At the DFT (r2SCAN) level, La2AuZn (Fm-3m, No. 225) shows a number of 5d electrons per lanthanum atom in filled states of 2.4, a lanthanum 5d band centre (filled states only, Fermi level at zero) of -2.06 eV, a number of 4f electrons per lanthanum atom in filled states of 0.2, a lanthanum 4f band centre (filled states only, Fermi level at zero) of -1.47 eV, a number of 5d electrons per gold atom in filled states of 9.5 and a gold 5d band centre (filled states only, Fermi level at zero) of -4.84 eV.